DFT results

| Compound | Symmetry | Case | Method | Remark | Result | experimental value |
|---|---|---|---|---|---|---|
| WNaO3 | Pnma | - | r2SCAN | - | magnetic moment per atom 0.0 μB/atom | - |
| cubic aluminum arsenide(110) | - | - | r2SCAN+rVV10 | - | ionisation energy 5.6 eV | AlAs (F-43m): ionisation energy = 6 eV |
| Mo5FeY18O36 | P-3 | - | r2SCAN+U | - | computed E_gap with SO coupling 1.60 eV | - |
| Ti2Ge | P4/nmm | O in an interstitial position | r2SCAN | - | single-atom oxygen binding energy in the host 4.45 eV; ΔV on adding one O atom 5.7 Å^3; change in total magnetization of the cell upon insertion of one O atom 0.00 μB | - |
| scandium oxyorthosilicate | Pnnm | - | r2SCAN | - | self-trapping energy EST for electrons 0.64 eV; energy of the self-trapped electron level below the conduction band edge 1.85 eV; Sc-centered electron polaron level depth 1.85 eV | - |
| Ti2HfO6(110) | C2/m | - | r2SCAN+rVV10 | - | semilocal EA 4.05 eV; semilocal ionization energy 7.47 eV | - |
| Zn8Ge3SiO16 | P-4m2 | - | HSEsol | - | magnetic moment per atom 0.0 μB/atom | - |
| ZrCuKTe3 | Cmcm | - | r2SCAN+rVV10 | - | rigidity modulus 18 GPa; Young's modulus 46 GPa | - |
| beryllium sulfide | R3m | - | r2SCAN | - | ρ_calc 2.26 g/cm3; energy above the convex hull of competing phases 64 meV/atom; cohesion energy 4.53 eV atom⁻¹ | BeS (F-43m): cohesive energy = 200 kcal/mol (four-coordinate structure); BeS (ZnS type, F-43m): density = 2.36 g/cm³ |
| GaOsSc2(110) | Fm-3m | - | r2SCAN | on (110), C next to Sc, H to Os and Sc | Ea(CH4(g) dissociative adsorption, r2SCAN) 0.43 eV; dissociation barrier of adsorbed CH4 (r2SCAN) 0.57 eV; CH4 dissociation TS energy (r2SCAN) 0.43 eV | - |
| AlPbSbO6 | P312 | - | r2SCAN+rVV10 | - | bulk modulus K 69 GPa | - |
| AlZr3Ge2Si3(110) | Cmcm | - | r2SCAN | - | γ_surf 1.6 J/m2 | - |
| AlTi2B6 | P6/mmm | - | r2SCAN | - | average volume per atom 9 A^3/atom | - |
| RuHf16Zn15O48 | P1 | - | HSE06 | - | average volume per atom 12 A^3/atom | - |
| LaNiO4 | P-1 | - | r2SCAN+U | - | magnetic moment per atom 0.0 μB/atom | - |
| Sn2Sr8Se3S | C2/m | - | r2SCAN | - | bulk modulus K 34 GPa | - |
| Sm4Sr5K3AsS11 | Pmma | - | r2SCAN+rVV10 | - | average volume per atom 27 A^3/atom | - |
| Li7Ho8CuO16 | Pm | - | r2SCAN | - | heat of formation -3.1 eV atom⁻¹ | - |
| SnSiO4 | Cmcm | (110) surface | PBEsol | - | γ_surf 1.1 J/m2 | - |
| Al5Re3Sm4(110) | C222_1 | - | r2SCAN | - | E_vac − EF 3.2 eV | - |
| CsLi5Nb6O12 | P-3 | - | r2SCAN | - | average volume per atom 12 A^3/atom | - |
| Al2InAs3 | I-4m2 | - | r2SCAN+rVV10 | - | computed energy gap 1.6 eV | - |
| BeB12H12 | R-3 | - | r2SCAN+rVV10 | - | self-trapping energy of the hole polaron 0.34 eV; STH level depth 1.14 eV | - |
| AlCo2Si | Fm-3m | face: (2 1 1) | r2SCAN | - | average surface energy of the equilibrium crystal shape 1.95 J/m2; equilibrium morphology flatness 1; elongation of the crystal's equilibrium form 1; sphericity of the Wulff shape 0.90; energy of formation of a 5 nm nanocrystal -0.342 eV atom⁻¹; {211} Wulff area fraction 0.0 % | - |